{"compound": "cubic Lu₄C₃", "space_group": "#220", "system": "temperature: 300, carriers: electrons, doping: 19", "method": "r2SCAN", "ratio of the best axis's peak power factor with electrons at 300 K by AMSET to the worst axis's at that doping": 1.0, "peak figure of merit with electrons at 300 K for an assumed lattice": 0.44, "electrons' deformation potential [eV]": 3.4, "electronic permittivity, as AMSET was given it": 14.0, "static permittivity, as AMSET was given it": 64.1}
{"compound": "monoclinic Ga₃AlO₆", "space_group": "#8", "system": "temperature: 300, carriers: electrons, doping: 19", "method": "r2SCAN", "ratio of the best axis's peak power factor with electrons at 300 K by AMSET to the worst axis's at that doping": 1.1, "peak figure of merit with electrons at 300 K for an assumed lattice": 0.09, "electrons' deformation potential [eV]": 7.1, "electronic permittivity, as AMSET was given it": 3.6, "static permittivity, as AMSET was given it": 10.3, "polar phonon's effective energy [meV]": 71}
{"compound": "alpha-AgAlO₂", "system": "temperature: 300, carriers: electrons, doping: 19", "method": "r2SCAN", "ratio of the best axis's peak power factor with electrons at 300 K by AMSET to the worst axis's at that doping": 3.6, "peak figure of merit with electrons at 300 K for an assumed lattice": 0.13, "electrons' deformation potential [eV]": 7.3, "electronic permittivity, as AMSET was given it": 5.3, "static permittivity, as AMSET was given it": 10.0, "polar phonon's effective energy [meV]": 58}
{"compound": "PbSb2O6-type CaSb2O6", "space_group": "P-31m", "system": "temperature: 300, carriers: electrons, doping: 19", "method": "r2SCAN", "ratio of the best axis's peak power factor with electrons at 300 K by AMSET to the worst axis's at that doping": 1.5, "peak figure of merit with electrons at 300 K for an assumed lattice": 0.09, "electrons' deformation potential [eV]": 5.9, "electronic permittivity, as AMSET was given it": 3.4, "static permittivity, as AMSET was given it": 9.0, "polar phonon's effective energy [meV]": 59}